Calculated properties

With HSE, we obtain for Lu2Sn2O7 (space group Imma) a total magnetic moment per atom of 0.00 μB/atom.